First-principles data

At the PBEsol level, CrVGe2O8 in Imm2 shows an energy of mixing from CrGeO4 and VGeO4 in the I41md structure of -5.968 meV/atom, a Poisson's ratio (Hill average) of 0.281, a longitudinal speed of sound in a polycrystal of 8.603 km/s, a transverse speed of sound in a polycrystal of 4.749 km/s and an elastic Debye temperature of 744.2 K.
According to LDA, Zn substituting for Ni in Ti3Ni in Pm-3n (1 in 8) (remark: doubtful: it includes the strain energy of another functional's geometry) has a substitution energy of 0.12 eV.
At the r2SCAN-L level, Sn2Ru3Sc in P-3m1 (remark: doubtful) shows a density of states within about 0.4 eV of the Fermi level of 0.510 states/eV per atom.
At the r²SCAN level, antimony substituting for bismuth in platinum dibismuthide in P-3m1 (16.7% Sb doping) shows a density of states within about 0.4 eV of the Fermi level of 0.525 states/eV per atom.